Computed values

| compound | space group | case | theory | remark | result |
|---|---|---|---|---|---|
| ErHgSn | P63/mmc | - | r2SCAN | - | formation enthalpy -0.54 eV atom⁻¹ |
| AgCuIn2S4 | Pc | - | r2SCAN | - | density 4.81 g/cm3; energy relative to competing phases 6 meV atom⁻¹; cohesive energy 3.52 eV atom⁻¹ |
| Ba6ZrO8 | Fm-3m | - | r2SCAN | - | magnetic moment 0.00 μ_B/atom |
| RbZn2Sb2 | Pnma | (100) surface | r2SCAN | - | γ_surf 0.31 J/m2 |
| Rb4La2BiSbF16 | P1 | (10-1) surface | PBEsol | - | γ_surf 0.37 J/m2 |
| Ti2WO7 | C2/m | - | r2SCAN+U | - | density 5.13 g/cm3; energy relative to competing phases 85 meV atom⁻¹ |
| antiperovskite Sc3InB | - | (210) surface | r2SCAN | - | γ_surf 1.56 J/m2 |
| LiTiNbO5 | Cmc21 | - | r2SCAN | without LO-TO splitting | highest phonon wavenumber at q = 0 (without LO–TO splitting) 817 cm⁻¹ |
| anti-rutile dititanium nitride | - | - | r2SCAN, from the optical spectrum | - | plasma frequency of the conduction electrons 3.95 eV |
| Ba3GaS4Cl | Pnma | - | r2SCAN | - | calculated electronic band gap 3.63 eV |
| NaTi2BrCl8 | C2/c | - | Boltzmann equation in r2SCAN+U+rVV10 | - | κ_C/(κ_P + κ_C) at T = 300 K (r2SCAN+U phonon BTE) 45.00 %; r2SCAN+U BTE phonon thermal conductivity κ_ph in the direction of poorest heat conduction at 300 K 0.49 W/m-K; ratio of maximum to minimum directional lattice thermal conductivity at 300 K from the Boltzmann transport equation with r2SCAN+U 1.63; average phonon linewidth-to-frequency ratio at 300 K from the Boltzmann transport equation with r2SCAN+U 6.60 %; orientation-averaged phonon thermal conductivity at 300 K calculated with vdW-corrected r²SCAN+U 0.61 W/m-K |
| Sr2Ag4Nb3O10 | Cmmm | - | r2SCAN+rVV10 | - | volume per atom 14.3 Å³/atom |